MgPtPd2 [P4/mmm], +2% biaxial strain in the (001) plane
functional: PBEsol
remark: without LO-TO splitting
maximum zone-center phonon frequency (no LO-TO splitting): 271 cm^-1

CuLaPdZn [R3m], -2.4% biaxial strain in the (11-20) plane
functional: HSE06
remark: without LO-TO splitting
maximum zone-center phonon frequency (no LO-TO splitting): 200 cm^-1

AlBiCu [P63mc]
functional: HSE06
computed energy gap: 0.00 eV

AlScN2 [C2/m]
functional: r2SCAN+SOC
average volume per atom: 9.9 A^3/atom

Mg5Si [P-62m]
functional: HSE06
remark: doubtful
density of states N(E) averaged over approximately E_F ± 0.2 eV: 0.430 states/eV per atom

wurtzite SZn [P63mc], +2.25% uniaxial strain along [1-100]
functional: SCAN0
computed smallest valence-to-conduction band gap at the same k-point: 4.339 eV
observed: unstrained SZn (2H, P63mc): band gap = 3.91 eV (2 K, gap at Gamma)

TaCu2 [I4/mmm]
functional: EAM (force field)
Hill-averaged shear modulus G_H: 42.83 GPa
polycrystalline Young's modulus (Hill): 114.7 GPa
highest Γ-point phonon frequency of the simulation cell: 245.3 cm^-1
ν (Hill average): 0.339
speed of sound (longitudinal, polycrystalline): 3.729 km s⁻¹
aggregate shear-wave velocity V_S: 1.842 km s⁻¹

K2PdClBr3 [Amm2]
functional: HSE06
formation energy from the elements: -1.43 eV/atom

CuHgNaSe4Sn [I-4]
functional: SOGGA
computed energy gap: 0.00 eV

Ti3ZnN [P63/mmc]
functional: LDA
density of states N(E) averaged over approximately E_F ± 0.2 eV: 0.384 states/eV per atom

BaLi2P2 [I4/mmm]
functional: PBEsol
average volume per atom: 19.2 A^3/atom

HgSSnTe [C2/m], on the lattice of PbSnSTe
functional: PBEsol
computed energy gap: 0.00 eV

CsTlIn2Br4 [P2/m]
functional: BLYP
formation energy from the elements: -1.18 eV/atom

IrMo3 [Pm-3n], at 2.5 GPa
functional: HSEsol
density of states N(E) averaged over approximately E_F ± 0.2 eV: 0.797 states/eV per atom

Au5Ti [P-62m]
functional: HISS
remark: doubtful: the average over energy may be far from the value at the Fermi level itself, and can even change the other way
density of states N(E) averaged over approximately E_F ± 0.2 eV: 0.500 states/eV per atom

Al4Ge3P4Si [Cm], +1% biaxial strain in the (001) plane
functional: r²SCAN
softest optical mode frequency at q = 0 (negative if unstable): 74.81 cm^-1